Computed values

- ordered Si₀.₇₅Sn₀.₂₅ [Cm, no. 8]: DFT-PBEsol lowest Γ-point phonon frequency excluding acoustic modes (imaginary reported as negative) 82.06 cm-1
- CdHgSe2 [P3m1], +2.4% uniaxial strain along [1-100]: DFT-PBE lowest Γ-point phonon frequency excluding acoustic modes (imaginary reported as negative) 27.47 cm-1
- wurtzite indium monoarsenide [P6₃mc, no. 186], +1% (0001) biaxial strain: DFT-PBE lowest Γ-point phonon frequency excluding acoustic modes (imaginary reported as negative) 39.99 cm-1
- rhombohedral Bi2Se3 [R-3m], +3% biaxial strain in the (0001) plane, other dimensions held: PET-OMat-S+D3(BJ) (machine-learned potential) lowest Γ-point phonon frequency excluding acoustic modes (imaginary reported as negative) 37.96 cm-1
- Ba₂OBr₂ [Ibam, no. 72], lattice fixed to that of Ba₂OI₂: vdW-DF-cx lowest Γ-point phonon frequency excluding acoustic modes (imaginary reported as negative) 36.69 cm-1
- TaSe2, sheet, +1.5% uniaxial strain along a shortest lattice vector: DFT-PBEsol lowest Γ-point phonon frequency excluding acoustic modes (imaginary reported as negative) 133.9 cm-1
- MgAl2O4 [Imma], +2.4% biaxial strain in the (010) plane, other dimensions held: DFT-PBE lowest Γ-point phonon frequency excluding acoustic modes (imaginary reported as negative) 209.7 cm-1
- CuAgCl₂ [P3m1, no. 156], +2.4% (0001) biaxial strain: PET-OMat-S (machine-learned potential) lowest Γ-point phonon frequency excluding acoustic modes (imaginary reported as negative) 21.40 cm-1
- SnOS [P2₁3, no. 198]: DFT-PBEsol lowest Γ-point phonon frequency excluding acoustic modes (imaginary reported as negative) 104.0 cm-1
- InSc₂BN₄ [P3m1, no. 156]: DFT-PBE lowest Γ-point phonon frequency excluding acoustic modes (imaginary reported as negative) -339.8 cm-1
- hcp metallic silver [P6₃/mmc, no. 194]: CHGNet 0.3.0 (machine-learned potential) lowest Γ-point phonon frequency excluding acoustic modes (imaginary reported as negative) 47.80 cm-1
- ordered ZnTe₀.₂₅Se₀.₇₅ [R3m, no. 160]: optB88-vdW lowest Γ-point phonon frequency excluding acoustic modes (imaginary reported as negative) 24.67 cm-1